PBEsol predicts that a two-dimensional (2D) nanosheet of ZrPtS2Se2 has a lowest optical phonon frequency at Γ (imaginary shown as negative) of 77.93 cm⁻¹.